First-principles data

Task: estimate the RPBE on rescaled r2SCAN geometries result for decohesion at a (111) layer of interstitial nitrogen atoms in Rh (Fm-3m, cubic) (N areal density 4.0 nm⁻², i.e. 1 per 4 in-plane primitive cells, uncharged cell, interlayer spacing 2.19 Å at the cut) (remark: not checked against measurements; may be of another magnetic state).
Answer: W_sep(with N) − W_sep(pure) per N atom for rigid cleavage -1.76 eV, ideal cleavage strength (rigid separation, estimated at the opening where the r2SCAN stress peaks) 24.8 GPa and relative change in cohesive strength vs. the pure crystal (estimated at the r2SCAN peak-stress separation) -16.6 %